Q: What does DFT-HSE06 give for Zr on Al's site next to interstitial H in wurtzite AlN (P63mc) (charge -1, spin 1/2, about Cs symmetry, nucleus: Al with 4 N at 1.85 to 1.91 Å, 3.06 Å from the atom with the most spin) (remark: the isotropic part lacks core polarization)?
A: The ²⁷Al isotropic hyperfine coupling constant is 26.9 MHz and the ²⁷Al dipolar hyperfine coupling b (A∥ = a_iso + 2b) is 0.49 MHz.